First-principles data

LaFeIrSn2 in I-4m2 by r²SCAN (remark: not the ground state) → formation energy -0.39 eV per atom
Ba6IrO in P-31m by r2SCAN+rVV10 → formation energy -0.73 eV per atom
U-Cu compound UCu2 in Cmcm by SevenNet-0 (machine-learned potential) → formation energy 0.19 eV per atom
V-Nb-Co compound VNbCo6 in P-6m2 by r2SCAN-L (remark: doubtful: it includes the strain energy of another functional's geometry) → formation energy -0.09 eV per atom